DFT results

one adsorbed Mn atom on an Nb(100) substrate by transition-state theory on PBEsol with r2SCAN+rVV10's prefactor (remark: the same calculation in r2SCAN+rVV10 missed its lab check on barriers; functionals disagree on its spin; the prefactor is assumed, and may be tenfold off) -> exchange rate per path with a surface atom at 25 °C 3.1e-15 s⁻¹, exchange rate per path with a surface atom at 100 °C 8.6e-10 s⁻¹, exchange rate per path with a surface atom at 250 °C 0.0013 s⁻¹, exchange rate per path with a surface atom at 400 °C 3.7 s⁻¹
one adsorbed Si atom on an Ag(110) substrate by transition-state theory on RPBE with r2SCAN+rVV10's prefactor (remark: the same calculation in r2SCAN+rVV10 missed its lab check on barriers; the prefactor is assumed, and may be tenfold off) -> exchange rate per path with a surface atom at 25 °C 8e+08 s⁻¹, exchange rate per path with a surface atom at 100 °C 4.3e+09 s⁻¹, exchange rate per path with a surface atom at 250 °C 3e+10 s⁻¹, exchange rate per path with a surface atom at 400 °C 8.6e+10 s⁻¹